Calculated properties

DFT (PBEsol) gives In2CTe in R3m, #160 a unit-cell edge length a of 3.947 angstrom and a lattice parameter c of 21.68 angstrom.

DFT (PBE) gives Mg5ZnO6 in P2/m, #10 a unit-cell edge length a of 5.219 angstrom, a lattice constant b of 3.016 angstrom, a lattice parameter c of 7.381 angstrom and a lattice parameter β (conventional cell) of 90.02 degrees.

HSE06+D3(BJ) predicts that Cd6S5Te in P3m1, #156 has a computed largest energy gap near the Fermi level of 0.686 eV and a computed ε(lowest unoccupied) − ε(highest occupied) of 0.686 eV.

DFT (PBEsol) gives CaMgSiCO6 in R3, #146 a V/N of 11.5 A^3/atom.

r2SCAN+D3(BJ) predicts that a sheet of Sn2SSe3 in Cm (2 layers) has a mean nearest-neighbour (NN) spacing of 2.648 angstrom, a separation of the outermost nuclei along the surface normal of 9.385 angstrom and a mean spacing of neighbouring layers of 6.197 angstrom.

DFT (PBE) gives the (100) face of In3Ga2 in I4/mmm, #139 (5.1 Å thick film) a work function Φ of 4.12 eV.

LAK predicts that Sb incorporated on the Si sublattice (Sb_Si) (site 1 of 2) in GeSi3O8 in Cmmm, #65 (substitution level 1/6) (remark: doubtful: the moment doesn't fit the electron count, so bands are partly filled on this k-mesh) has a M_tot per cell of 0.500 μB and a maximum atom-resolved spin moment of 0.167 μB.

DFT (PBE) predicts that BaZrAl4Si2Ge2 in P2/m, #10 has a mixing enthalpy with respect to P2/m BaZrAl4Ge4 and P2/m BaZrAl4Si4 of 9.051 meV/atom.

DFT (r2SCAN) gives Hf2ZrSnO8 in Fmm2, #42 a computed largest energy gap near the Fermi level of 4.402 eV and a computed ε(lowest unoccupied) − ε(highest occupied) of 4.402 eV.

PBE+D3(BJ) gives Nb incorporated on the Mo sublattice (Nb_Mo) in WMoSSe3 in P3m1, #156 (substitution level 1/4) a unit-cell edge length a of 3.273 angstrom, a lattice parameter c of 12.45 angstrom, an average distance from the dopant site to its 6 nearest neighbors of 2.502 angstrom and a change in cell volume per atom of 0.500 %.

DFT (PBE) predicts that ZrTiSi2O8 in P3, #143 has a maximum phonon frequency at Γ (simulation cell) of 1140 1/cm and a mixing enthalpy with respect to P321 ZrSiO4 and P321 TiSiO4 of -4.430 meV/atom.

PBE+D3(BJ) predicts that Hf3S4Se2 in C2/m, #12 has a bulk modulus B0 of 38 GPa.